[a mean-field microkinetic model on rev-vdW-DF2 (worse than guessing on published processes)] thermal ALD of ruthenium on Ru(0001) with ruthenocene as the precursor and N₂H₄ as the co-reactant, doses: 10 Pa for 2 s then 100 Pa for 10 s, with 5 s purges (remark: this model missed its lab check; the model has no sink for the precursor's carbon, so any that stays limits growth; no growth of Ru; that may be false, as this functional puts deposition too far uphill; the cycles swing, perhaps falsely, and their mean is taken): net Ru growth per cycle (400 °C) = 0.12 atoms/nm²
[DFT-r2SCAN] silicon substituting for hafnium near the interface of amorphous HfO₂ on amorphous InGaZnO₄, at a depth of 2.5 Å in amorphous HfO₂ from interface 2, 6-fold coordinated by O (remark: one site in one model; one charge is only metastable; the glass itself may hold the carrier; includes a wider rearrangement of the stack; the same calculation in HSE06 missed its lab check): transition level above valence band of amorphous InGaZnO4 (+1/0) = 0.13 eV
[dielectric-dependent range-separated hybrid r²SCAN] Cu_Zr in free-standing monolayer 1T-ZrS₂ (remark: such values missed their lab check): transition level above valence band (0/-1) = 1.52 eV, transition level below conduction band (0/-1) = 1.34 eV, transition level relative to the vacuum level (0/-1) = -5.99 eV, transition level above valence band (-1/-2) = 1.67 eV, transition level below conduction band (-1/-2) = 1.19 eV, transition level relative to the vacuum level (-1/-2) = -5.84 eV
[LAK on r²SCAN geometries] non-crystalline In–Ga–Zn oxide with [In]:[Ga]:[Zn] = 5:1:6, O atom (of a hydroxyl; neighbours Zn at 2.03 Å (which has 4 O), In at 2.16 Å (5 O); H at 1.018 Å; 1.02 Å from the defect) at interstitial H (charge -1; as a hydroxyl; nearest metals Zn at 2.3 Å, In at 2.6 Å, In at 2.8 Å, Zn at 2.9 Å and In at 2.9 Å) (remark: such values missed their lab check; a learned potential made the glass; it may ionize in a larger cell; metals trap two of the electrons, and in HSE06 such forms are almost never as stable as charge +1): quadrupole coupling C_Q of ¹⁷O = -3.11 MHz, field-gradient asymmetry η = 0.38
[r²SCAN+rVV10] nonpolar orthorhombic Pbcn polymorph of Hf₀.₅Zr₀.₅O₂ at an Ti cation fraction of 6.25%, zero stress, one Hf₁₅Zr₁₅Ti₂O₆₄ special quasirandom structure (SQS): mean Bader charge of Ti = 2.38 e, mean Bader charge of Hf = 2.74 e, mean Bader charge of Zr = 2.70 e, mean Bader charge of O = -1.35 e
[r²SCAN+rVV10//rev-vdW-DF2] breakdown of CCCC already adsorbed on molybdenum (321) into CCC* and adsorbed C (remark: the same calculation in rev-vdW-DF2 missed its lab check; the saddle has no imaginary mode on a rigid slab): activation barrier from the adsorbed reactant = 1.06 eV
[DFT-HSE06] 3C-SiC (space group No. 216), La on the Si site (remark: less sure for a partly filled d or f shell; not checked against measurements): transition level above valence band (+1/0) = 0.70 eV, transition level below conduction band (+1/0) = 1.53 eV, transition level above valence band (0/-1) = 1.32 eV, transition level below conduction band (0/-1) = 0.91 eV
[RPBE//rev-vdW-DF2] MoN(CO)₃ adsorbed on the Mo/N-terminated (001) surface of β-Mo₂N (remark: the same calculation in rev-vdW-DF2 missed its lab check): formation energy (against Mo(s), CH4(g), H2O(g), NH3(g) and H2(g)) = 5.86 eV
[r²SCAN+rVV10] N(ads) on bare TiN(100), atomic adsorption, coverage of 0.86 × 10¹⁴ cm⁻² (remark: a bond of the surface opens): net Bader charge on the adsorbate = -1.23 e, work function change on adsorption = 0.33 eV, magnitude of the adsorbate's Hirshfeld spin moment = 0.00 μB
[ωB97M-V/C-PCM//B3LYP-D4] the aqueous oxidation of the Ge-Ge bond of Ge(GeH3)F2-GeH3 (a cluster model of germanium) by H2O2, 3 further explicit waters, etchant at 1 mol/L, multistep oxidation (remark: this method missed its lab check): Gibbs energy of the reactant complex relative to the separated reactants (25 °C) = 18.6 kJ/mol, Gibbs energy of the first transition state relative to the separated reactants (Ge-O forms and 2 H transfers, 25 °C) = 59.9 kJ/mol, Gibbs energy of the intermediate relative to the separated reactants (adduct, 25 °C) = 59.0 kJ/mol, Gibbs energy of the second transition state relative to the separated reactants (Ge-O forms, Ge-Ge breaks and O-O breaks, 25 °C) = 121.9 kJ/mol, Gibbs energy of the product complex relative to the separated reactants (25 °C) = -351.3 kJ/mol
[ωB97M-V//ωB97X-D3(BJ)] the gas-phase ion-pair formation e⁻ + Zr(OMe) → Zr⁺ + OCH3⁻ + e⁻ (remark: not checked against measurements; an atom's spin-orbit lowering may be too small): thermochemical threshold energy at 0 K = 9.83 eV
[transition-state theory on HSE06-D3(BJ)//r²SCAN+rVV10] native oxide of tungsten, modeled as amorphous WO₃ with 4.1 OH per nm², reaction Ru(C6H6)(chd) → C12H13Ru* + H* (by C-H scission; Ru(C6H6)(chd) = (benzene)(1,3-cyclohexadiene)ruthenium), in-plane cell area 1.46 nm², pressure of the gas 10 Pa (remark: r2SCAN+rVV10 missed its lab check on sticking probabilities; a lower path may exist; one patch of a glass that a learned potential made; the product can fall back, so it assumes a further step that takes 1 s; with estimated vibrations): log10 of the net rate per site in s⁻¹, ignoring competing reactions (150 °C) = -17.2, log10 of the net rate per site in s⁻¹, ignoring competing reactions (250 °C) = -16.9, log10 of the net rate per site in s⁻¹, ignoring competing reactions (350 °C) = -16.7, log10 of the net rate per site in s⁻¹, ignoring competing reactions (450 °C) = -16.5
[DFT-HSE06] wurtzite ZnO (space group P63mc), F on O's site next to a vacancy of Zn, in its lowest form at each charge (remark: not checked against measurements): change in formation energy at a hydrostatic volume change of -1.5% (charge +1, Fermi level at the valence band top) = 108 meV, change in formation energy at a hydrostatic volume change of +1.5% (charge +1, Fermi level at the valence band top) = -126 meV, change in formation energy at -2% biaxial strain in the (001) plane (charge +1, Fermi level at the valence band top) = 177 meV, change in formation energy at +2% biaxial strain in the (001) plane (charge +1, Fermi level at the valence band top) = -263 meV, change in formation energy at -1% strain under uniaxial stress along [100] in the most favourable orientation (charge +1, Fermi level at the valence band top) = 39 meV, change in formation energy at +1% strain under uniaxial stress along [100] in the most favourable orientation (charge +1, Fermi level at the valence band top) = -21 meV
[DFT-HSE06] oxygen vacancy near the a-Al₂O₃/a-SiO₂ interface, at a depth of 5.9 Å in amorphous SiO₂ from interface 2, 2-fold coordinated by Si (remark: one site in one model; not converged with the cell's size; this method missed its lab check; includes rebonding): mass-weighted displacement ΔQ between the charge states (+2/0) = 17.0 amu^½ Å
[DFT-r2SCAN] a-Ga-Zn-O (Ga:Zn = 5:1) containing an H_i defect, -1 charge state, OH with O bonded to Ga×2 (2.01/2.11 Å) and Zn (2.19 Å), d(H···O) = 2.42 Å to the next O (remark: a learned potential made the glass; this method's wavenumbers just missed their lab check): harmonic O-H stretch wavenumber = 3728 cm-1, O-H bond length = 0.967 Å, Bader charge of H = 0.58 e
[transition-state theory on HSE06-D3(BJ)//r²SCAN+rVV10] amorphous SiO2 with 4.1 OH per nm², reaction O-H* + Ru(EtCp)2 → O-Ru(EtCp)* + EtCpH (Ru(EtCp)2 = bis(ethylcyclopentadienyl)ruthenium) at a full inhibitor layer of tris(dimethylamino)(methyl)silane (bound by SiMe(NMe2)3 + H* → SiC5H15N2* + C2H7N; 1.4 per nm²), 1.45 nm² cell, gas at 10 Pa (remark: not checked against measurements; one patch of a glass that a learned potential made; the product can fall back, so it assumes a further step that takes 1 s; the slab has a lower form; with estimated vibrations): log10 of the net rate per site in s⁻¹, ignoring competing reactions (150 °C) = -25.7, log10 of the net rate per site in s⁻¹, ignoring competing reactions (250 °C) = -21.4, log10 of the net rate per site in s⁻¹, ignoring competing reactions (350 °C) = -18.4
[LAK on r²SCAN geometries] low-density non-crystalline InGaZnO₄ (mass density 4.75 g/cm³), H atom (neighbours Ga at 1.62 Å (which has 3 O), In at 2.13 Å (4 O); nearest O at 2.80 and 2.80 Å) at an O vacancy holding two H (charge +2; as one H on metal and a hydroxyl; the missing O was bonded to 2 In and 1 Ga; nearest metals Ga at 1.7 Å, In at 2.0 Å, In at 2.3 Å, In at 3.6 Å and Zn at 4.6 Å) (remark: such values missed their lab check, which had only other elements; a learned potential made the glass): quadrupole coupling C_Q of ²H = 0.082 MHz, field-gradient asymmetry η = 0.10
[DFT-r2SCAN] Mn substituting for Al at the Σ5 (310)[001] symmetric tilt grain boundary in CsCl-type RhAl, one solute atom per 0.84 nm² (remark: not checked against measurements): Rice-Wang change in the work of separation per solute atom (negative if embrittling) (solute at its most stable site on either fracture surface) = 0.10 eV, change in the work of separation per area (solute at its most stable site on either fracture surface) = 0.02 J/m², free-surface segregation energy from a substitutional site in bulk RhAl (negative if bound) (solute at its most stable site on either fracture surface) = 0.03 eV
[HSE06-D3(BJ)//r²SCAN+rVV10] amorphous Al₂O₃ surface with an OH density of 7.2 nm⁻², reaction O-H* + MoO2Cl2 → O-MoO2Cl* + HCl at a full inhibitor layer of pyrrole (bound by pyrrole + OH* → C4H4N* + H2O; 2.7 per nm²), less one molecule per cell,, simulation cell cross-section 1.11 nm² (remark: not checked against measurements; one patch of a glass that a learned potential made; the slab has a lower form): reaction energy (from the separated reactants to the adsorbed products) = -0.80 eV, reaction energy (from the separated reactants to the separated products) = -0.27 eV
[r²SCAN with semicore states] amorphous-phase Ga₂O₃, O atom (bonded to 3 Ga at 1.85 to 2.02 Å), defect-free quenched configuration #2 (remark: such values missed their lab check; a learned potential made the glass): quadrupole coupling C_Q of ¹⁷O = 5.41 MHz
[B2GP-PLYP-D3(BJ)//ωB97X-D3(BJ)] gaseous GeClI, name: chloroiodogermylene (remark: not checked against measurements): adiabatic ionization energy = 9.37 eV, adiabatic electron affinity = 1.65 eV
[BEEF-vdW on rescaled rev-vdW-DF2 geometries] Ag in place of one Ir atom 0.8 Å below the Si-terminated IrSi(011) surface, axes b < a < c (remark: the same calculation in rev-vdW-DF2 missed its lab check on pure metals): substitution energy (Ag taken from solid Ag, Ir returned to solid Ir) = 1.06 eV, segregation energy (from the like site 3.5 Å deep, negative if this site is favored) = -0.56 eV
[PBE0-D3(BJ)//ωB97X-D3(BJ)] gaseous BCl2(SMe), name: dichloro(methanethiolato)borane (remark: not checked against measurements): vertical ionization energy = 9.77 eV, adiabatic ionization energy = 9.43 eV, adiabatic electron affinity = 0.24 eV, anion vertical detachment energy = 1.70 eV
[HSE06 ΔSCF on r²SCAN+rVV10 geometries] pristine monoclinic HfO₂(-111), N atom (in C6H18HfN3; bonded to 2 C and Hf, and to Hf of the surface; one of 2 alike) of the adsorbed product of the step Hf(NMe2)4 → Hf(NMe2)3* + NMe2*, coverage 0.76 × 10¹⁴ cm⁻² (remark: not checked against measurements; the product may have lower forms): core-level N 1s binding-energy shift (relative to N bonded to 2 C and Hf in gaseous Hf(NMe2)4) = 0.35 eV
[DFT-r2SCAN] interstitial O₂ molecule in amorphous In-Ga-Zn oxide (In:Ga:Zn = 3:1:1), charge -1, as a superoxide ion, with O bonded to In at 2.33 Å, In at 2.58 Å, and O bonded to In at 2.37 Å, In at 2.47 Å (remark: a learned potential made the glass): O-O bond length = 1.328 Å, highest harmonic wavenumber of the defect's atoms, with the host held = 1151 cm-1, mean Bader charge of that O = -0.40 e
[transition-state theory on rev-vdW-DF2//r²SCAN+rVV10 (no better than guessing on published processes)] uncovered TiN(100) compared with amorphous SiO₂ having an OH density of 4.1 nm⁻², initial uptake of bis(cyclopentadienyl)dihydridomolybdenum after the inhibitor bis(dimethylamino)dimethylsilane (100 Pa; a layer with a one-molecule gap in each cell wherever it stays), 10 Pa precursor partial pressure (remark: this method missed its lab check on sticking probabilities; first steps on ideal surfaces, not a film's selectivity; one patch of a glass that a learned potential made; the slab has a lower form; this approach missed its lab check on selectivity; uptake on SiO2 is rough; uptake on TiN(100) may be too high): log10 of the uptake rate on TiN(100) over that on SiO2 (150 °C) = 28.3, log10 of the uptake rate on TiN(100) over that on SiO2 (250 °C) = 23.6
[transition-state theory on PBE0-D3(BJ) with Lindemann falloff] the gas-phase reaction AlHF2 → AlF + HF (remark: the same calculation in ωB97M-V missed its lab check on main-group rates): log10 of the rate constant in s⁻¹ (300 °C, in 100 Pa of N2) = -15.0
[ωB97M-V//ωB97X-D3(BJ)] loss of PH₃ from AlCl(PH₃) to give AlCl in the gas phase (remark: not checked against measurements): bond dissociation energy at 0 K = 0.09 eV
[HSE06 + Boltzmann transport with a constant mean free path] Pd₅ZnSe (space group No. 123), r²SCAN geometry (remark: the same calculation in r2SCAN missed its lab check; a component's sign depends on the scattering that is assumed): ordinary weak-field Hall coefficient at 295 K (negative if electron-like) (field along a) = 9.79 ×10⁻¹⁰ m³/C, ordinary weak-field Hall coefficient at 295 K (negative if electron-like) (field along c) = -1.47 ×10⁻¹⁰ m³/C, ordinary weak-field Hall coefficient at 295 K (negative if electron-like) (averaged over directions) = 6.04 ×10⁻¹⁰ m³/C
[DFT (LDA)] wurtzite AlN co-doped with In (4.17% of cation sites) and Y (4.17% of cation sites), zero stress, single Al₄₄In₂Y₂N₄₈ SQS, monodomain state (remark: the same calculation in r2SCAN+rVV10 missed its lab check): piezoelectric constant d33 = 7.1 pm/V, piezoelectric constant d31 = -3.0 pm/V, piezoelectric constant d15 = -3.7 pm/V, piezoelectric constant d33,f of a clamped film (along c) = 5.01 pm/V
[ωB97M-V//ωB97X-D3(BJ)] gaseous IrCp(OH2)⁺, cation of: aqua(cyclopentadienyl)iridium: ground-state spin multiplicity = 2
[PBE0-D3(BJ)//ωB97X-D3(BJ)] the gas-phase dissociation MnCp(NH2) → MnCp + NH2 (remark: not checked against measurements): bond dissociation energy at 0 K = 3.17 eV